{"formula": "Gd-Nb co-doped m-ZrO2 (P21/c), 6.25 cat% Gd and 6.25 cat% Nb", "case": "stress-free, one quasi-random Zr28Gd2Nb2O64 cell", "xc": "HSE", "one third of the trace of the static dielectric tensor at fixed strain": 20.4, "ε_min^S (static, smallest principal value)": 16.8, "intermediate principal low-frequency dielectric constant at constant strain, ionic plus electronic": 21.3, "maximum principal static dielectric constant, strain-clamped": 23.2}
{"formula": "gaseous tBuSH", "case": "name: tert-butanethiol", "xc": "ωB97X-D3(BJ)", "ZPE [eV]": 3.589}
{"formula": "the gas-phase dissociation LaCp2⁻ → LaCp⁻ + Cp", "xc": "ωB97M-V//ωB97X-D3(BJ)", "remark": "not checked against measurements; a ground state's spin is unsure; spin-contaminated", "energy change on dissociation at 0 K [eV]": 4.08}
{"formula": "low-density a-InGaZnO4 model with ρ = 4.75 g·cm⁻³", "case": "Zn atom (bonded to 4 O; 3.52 Å from the defect) at an O vacancy holding one H (charge -1; as H on metal; the missing O was bonded to 1 In and 3 Zn; nearest metals Zn at 1.7 Å, In at 2.0 Å, Zn at 2.3 Å, Zn at 3.1 Å and Zn at 3.2 Å)", "xc": "LAK on r2SCAN geometries", "remark": "such values missed their lab check; a learned potential made the glass; it may ionize in a larger cell; metals trap two of the electrons, and in HSE06 such forms are almost never as stable as charge +1", "C_Q(⁶⁷Zn) [MHz]": 39.1}
{"formula": "LiRhSn4", "sg": "I4/mcm", "case": "r2SCAN structure", "xc": "r2SCAN + Boltzmann transport with a constant relaxation time", "remark": "this method missed its lab check on Hall coefficients for a constant mean free path; a component's sign depends on the scattering that is assumed; may not be converged; so anisotropic that a polycrystal's value can lie far from the mean", "ordinary RH (B ∥ a, B → 0, 295 K) [×10⁻¹⁰ m³/C]": 0.475, "ordinary weak-field Hall coefficient at 295 K with the field along the c axis (negative for electron-like carriers) [×10⁻¹⁰ m³/C]": -2.16, "directionally averaged low-field Hall coefficient R0 at T = 295 K [×10⁻¹⁰ m³/C]": -0.403}
{"formula": "non-crystalline Ga-Zn oxide of metal composition Ga:Zn = 1:2", "case": "O atom (bonded to 1 Ga and 2 Zn at 1.81 to 1.94 Å) (the higher in coupling of 2 such), defect-free, quenched sample 1", "xc": "r2SCAN with semicore states", "remark": "such values missed their lab check; a learned potential made the glass", "¹⁷O NMR quadrupolar coupling parameter C_Q [MHz]": 4.88}
{"formula": "gas-phase VO2⁺ production via e⁻ + VO2(OH) → VO2⁺ + OH + 2e⁻", "xc": "PBE0-D3(BJ)//ωB97X-D3(BJ)", "remark": "not checked against measurements", "thermodynamic energy threshold E_thr at 0 K [eV]": 13.21}
{"formula": "Al2O3 on the As-terminated In0.5Ga0.5As(001) surface", "case": "In atom (bonded to 3 As at 2.55 to 2.56 Å; 4.2 Å from the defect's centre; 5.7 Å into the In0.5Ga0.5As from the interface) at O on As's site with added H (charge +2; 3.0 Å into the In0.5Ga0.5As from the interface) in a stack", "xc": "r2SCAN ΔSCF on HSE06 geometries", "remark": "atoms' shifts narrowly missed their lab check; one small model of the interface; the alloy is an ordered stand-in", "In 3d binding energy shift referenced to the average in the interior of defect-free In0.5Ga0.5As [eV]": 0.82}
{"formula": "loss of one H atom from adsorbed SiH3 to the Co/Si-terminated CoSi2(110) surface, leaving SiH2* and H*", "xc": "r2SCAN+rVV10//rev-vdW-DF2", "remark": "not checked against measurements", "energy change of the surface reaction, each species adsorbed on its own [eV]": -0.13}
{"formula": "non-crystalline In-Zn oxide of metal composition In:Zn = 1:2", "case": "In atom (bonded to 5 O; 3.84 Å from the defect) at an O vacancy (charge 0; the missing O was bonded to 2 In and 3 Zn; nearest metals Zn at 2.0 Å, In at 2.0 Å, Zn at 2.1 Å, In at 2.2 Å and Zn at 2.5 Å)", "xc": "r²SCAN", "remark": "such values missed their lab check, which had only other elements; a learned potential made the glass; it may ionize in a larger cell", "¹¹⁵In C_Q [MHz]": -144, "asymmetry parameter η of the electric field gradient tensor": 0.85}
{"formula": "gaseous AlCpCl⁻", "case": "singlet, rearranged, anion of: chloro(cyclopentadienyl)aluminium", "xc": "ωB97X-D3(BJ)", "Hirshfeld atomic charge of Al [e]": 0.03, "Hirshfeld atomic charge of Cl [e]": -0.43}
{"formula": "oxidation of the Ge-H bond in the SiGe cluster model Ge(SiH3)F2-H by aqueous peracetic acid", "case": "3 further explicit waters, etchant at 1 mol/L, multistep oxidation", "xc": "B3LYP-D4/C-PCM", "remark": "this method missed its lab check; ωB97M-V's barriers for Ge and SiGe are far above those from measured etch rates", "rise in G at 25 °C evaluated between the same two points as the ωB97M-V barrier [kJ mol⁻¹]": 107.2}
{"formula": "Σ43 (761)[-111] symmetric tilt grain boundary in fcc Rh", "xc": "RPBE", "remark": "not checked against measurements; a lower structure may exist; may depend on the cell's size", "interfacial work of separation [J/m²]": 3.19}
{"formula": "amorphous In-Ga-Zn-O (In:Ga:Zn = 1:3:2)", "case": "O atom (bonded to 2 In and 1 Zn; to 2 In and 2 Zn without the defect; 3.47 Å from the defect) at interstitial H (charge -1; as a hydroxyl; nearest metals Ga at 2.4 Å, Zn at 2.5 Å, Zn at 2.5 Å, Zn at 2.7 Å and Ga at 2.7 Å)", "xc": "HSE06 on r2SCAN geometries", "remark": "such values missed their lab check; a learned potential made the glass; metals trap two of the electrons, and in HSE06 such forms are almost never as stable as charge +1; includes a lasting rearrangement of the glass", "¹⁷O NMR quadrupolar coupling parameter C_Q [MHz]": 4.21}
{"formula": "amorphous In-Ga-Zn-O (In:Ga:Zn = 2:1:2)", "case": "O atom (bonded to 3 Zn; 2.90 Å from the defect) at interstitial H (charge -1; as a hydroxyl; nearest metals Ga at 2.4 Å, Zn at 2.4 Å, Zn at 2.6 Å, Zn at 2.7 Å and Zn at 2.9 Å)", "xc": "r²SCAN", "remark": "not checked against measurements; a learned potential made the glass; metals trap two of the electrons, and in HSE06 such forms are almost never as stable as charge +1; includes a lasting rearrangement of the glass; without the cell's charged background, about 0.2 eV higher per unit of positive charge; with the core hole its sign may differ", "O 1s binding energy shift in the initial-state approximation, relative to the O mean in the pristine film [eV]": -0.61, "initial-state ΔBE(O 1s) vs. the same atom without the defect [eV]": -0.09}
{"formula": "third transition state in the aqueous cleavage of the Si-N bond of Si(NH2)2(OH)-NHSiH3 (a cluster model of silicon nitride) by water", "case": "3 further explicit waters, in pure water, associative path; at this point: H transfer", "xc": "ωB97M-V/SMD//B3LYP-D4", "Wiberg bond order between the central Si and the leaving N": 0.51, "partial charge on the central Si from IAO population analysis [e]": 1.77, "q_IAO(leaving N) [e]": -1.04}
{"formula": "gaseous ZrH2Cl2", "case": "name: dichlorodihydridozirconium", "xc": "ωB97M-V without VV10//ωB97X-D3(BJ)", "dipole moment [D]": 0.27}
{"formula": "isolated neutral Mg–Mo diatomic system", "case": "lowest electronic state found, relative to the separate atoms", "xc": "scalar-relativistic ωB97M-V", "remark": "not checked against measurements", "two-body interaction energy at 0.5 Å separation [eV]": 1007.9, "two-body interaction energy at 0.6 Å separation [eV]": 558.1, "two-body interaction energy at 0.7 Å separation [eV]": 334.3, "two-body interaction energy at 0.8 Å separation [eV]": 215.7, "two-body interaction energy at 0.9 Å separation [eV]": 143.9, "two-body interaction energy at 1 Å separation [eV]": 97.08}
{"formula": "Pt2Al3", "sg": "P-3m1", "case": "off-center substitutional C at the Pt site", "xc": "RPBE", "remark": "not checked against measurements", "relative formation energy of C (most stable site = 0) under extreme Pt-rich conditions, at which a native defect forms at no energy cost [eV]": 0.83, "relative formation energy of C (most stable site = 0) under extreme Al-rich conditions, at which a native defect forms at no energy cost [eV]": 0.00, "E_f − E_f,min for C sites at mid-range chemical potentials [eV]": 0.00}
{"formula": "Cu2O(100) with 5.6 bridging OH per nm² (a model of copper's native oxide), carrying the product of O-H* + RuO4 → O-RuO3(OH)*", "case": "reaction RuO3(OH)* + H2 → RuHO3* + H2O, 1.43 nm² cell, gas at 10 Pa", "xc": "transition-state theory on r2SCAN+rVV10", "remark": "not checked against measurements; a higher saddle may lie on the way; a lower path may exist; a spin crossing wasn't calculated; its electronic state is in doubt; the precursor's own reaction is doubtful; with estimated vibrations", "log10(r_net / s⁻¹) per site at 150 °C, competing reactions neglected": -10.3, "log10(r_net / s⁻¹) per site at 250 °C, competing reactions neglected": -7.8, "log10(r_net / s⁻¹) per site at 350 °C, competing reactions neglected": -6.1, "log10(r_net / s⁻¹) per site at 450 °C, competing reactions neglected": -4.8}
{"formula": "β-Ga2O3", "sg": "C2/m", "case": "Al on Ga's site next to interstitial H, charge +1, on the Ga site with 6 O at 1.94 to 2.08 Å, atom: Ga with 4 O at 1.81 to 1.94 Å, 2.3 Å from the defect", "xc": "r2SCAN ΔSCF", "remark": "such values missed their lab check, which had only other elements", "Ga 2p core-level shift relative to the same site in the perfect crystal [eV]": 0.79, "Ga 2p core-level shift with respect to the site-averaged pristine bulk value [eV]": 0.83, "initial-state contribution to the Ga 2p core-level shift relative to the same site in the perfect crystal [eV]": 0.76, "final-state relaxation contribution to the Ga 2p BE shift from the perfect-lattice value at the same site [eV]": 0.03}
{"formula": "solid Y(diglyme)(hfac)3", "case": "molecular crystal, space group Pna21, 4 formula units per primitive cell, hypothetical packing copied from the Tb analogue", "xc": "PBE0-D4//rev-vdW-DF2", "remark": "the same calculation in rev-vdW-DF2 missed its lab check on differences between like compounds", "static sublimation energy without vibrational contributions [kJ mol⁻¹]": 123.8, "subl. enthalpy (298 K, ΔE_static − 2RT approximation) [kJ mol⁻¹]": 118.8, "van der Waals (D4) contribution to the static-lattice sublimation energy [kJ mol⁻¹]": 124.4}
{"formula": "4H-SiC", "sg": "P63mc", "case": "Mg on Si's site, on the quasi-cubic site of Si, net spin 1 μB at charge -1 and 0 μB at charge -2", "xc": "HISS", "remark": "such values missed their lab check", "vertical photoluminescence energy for electron capture at charge -1 [eV]": 1.75, "vertical optical transition energy for electron ionization at q = -2 [eV]": 2.71, "vertical emission energy for radiative capture of a hole by the defect in charge state -2 [eV]": 0.97, "vertical photoionization energy for hole emission from charge state -1 [eV]": 1.94}
{"formula": "amorphous HfF4", "case": "reaction Hf* + F* + H(Me2amd)(g) → Hf(Me2amd)* + HF(g) (Me2amd = N,N'-dimethylacetamidinate) at a top Hf atom (originally bonded to 6 F), 1.39 nm² cell", "xc": "rev-vdW-DF2//r2SCAN+rVV10", "remark": "not checked against measurements; one site of one small amorphous model", "reaction energy of the ligand's uptake [eV]": -0.42}
{"formula": "N-vacancy defect near the interface of pseudomorphically strained Al0.5Ga0.5N on GaN(0001)", "case": "6.2 Å into the GaN from interface 2, the N face, (000-1), of GaN against Al0.5Ga0.5N, at a site bonded to 4 Ga", "xc": "HSE", "remark": "one site in one model; this method missed its lab check", "vertical charge transition level above the GaN VBM (charge 0 → -1) [eV]": 3.84, "Franck-Condon relaxation energy in charge state -1 after the vertical transition from 0 [eV]": 0.66, "vertical charge transition level above the GaN VBM (charge -1 → 0) [eV]": 2.41, "Franck-Condon relaxation energy in charge state 0 after the vertical transition from -1 [eV]": 0.77, "mass-weighted atomic displacement on charge capture or emission, ΔQ (0/-1) [amu^½ Å]": 3.0}
{"formula": "TiN", "sg": "Fm-3m", "case": "Al migration by the vacancy mechanism, on Ti's site, paired with a vacancy of Ti", "xc": "HSE06 on r2SCAN geometries", "remark": "not checked against measurements; a hybrid on so coarse a k-mesh is unreliable in a metal; activation energies built on it missed their lab check", "migration barrier in all three dimensions [eV]": 3.74}
{"formula": "monoclinic hafnium dioxide", "sg": "P21/c", "case": "Cr_Hf center, net spin 1 μB at charge +1 and 2 μB at charge 0", "xc": "HISS", "remark": "the host also self-traps holes; such values missed their lab check", "vertical photoionization energy for hole emission from charge state +1 [eV]": 2.20}
{"formula": "NH2 on the bare InP(110) surface", "case": "coverage 0.68 per nm², intact", "xc": "r2SCAN+rVV10", "deformation energy of the substrate [eV]": 1.10, "deformation energy of the adsorbate [eV]": 0.03, "interaction energy of the strained adsorbate and surface in the distortion/interaction analysis [eV]": -2.82, "non-local dispersion part of the adsorption energy [eV]": -0.09, "adsorption-induced change in zero-point energy [eV]": 0.18, "maximum adsorbate vibrational wavenumber (harmonic approximation) [cm-1]": 3571}
{"formula": "gas-phase dissociative electron attachment e⁻ + n-C3F7I → CF3CFCF2I⁻ (as loosely held pieces) + F", "case": "parent molecule: heptafluoro-1-iodopropane", "xc": "B2GP-PLYP-D3(BJ)//ωB97X-D3(BJ)", "remark": "not checked against measurements", "thermodynamic energy threshold E_thr at 0 K [eV]": 1.28}
{"formula": "ionization equilibrium [Al(C2O4)(H2O)4]⁺ ⇌ H⁺ + [Al(C2O4)(OH)(H2O)3] in aqueous media", "case": "ligand, in any protonation state: oxalate", "xc": "DLPNO-CCSD(T)/CBS//B3LYP-D4 plus ωB97M-V/SMD solvation with no outer waters and a literature proton hydration energy", "remark": "the same calculation in ωB97M-V/SMD missed its lab check; the method's mean absolute error on like measurements is 4.4 log units", "acid dissociation exponent at 25 °C": 1.5}
{"formula": "bare α-Al2O3(0001)", "case": "ligand transfer O* + NbF5 → O-NbF4* + F*, which hands F to a top Al atom (originally bonded to 3 O), 1.37 nm² cell", "xc": "r2SCAN+rVV10", "remark": "not checked against measurements; a higher saddle may lie on the way", "intrinsic activation energy (relative to the adsorbed reactant) [eV]": 0.13, "ETS relative to the separated reactants [eV]": -4.44, "activation barrier in the reverse direction [eV]": 0.12, "overall barrier height, max(Ej − Ei) for state j after state i [eV]": 0.13}
{"formula": "tetragonal PbTi0.583Zr0.417O3 with a 180° domain wall parallel to (100)", "case": "one random arrangement of 180 sites", "xc": "HSE06 on r2SCAN+rVV10 geometries", "remark": "not checked against measurements; the path didn't fully converge; may not be converged with the cell's length", "average domain wall migration barrier per unit area for a one-step advance of a flat wall [mJ/m²]": 60}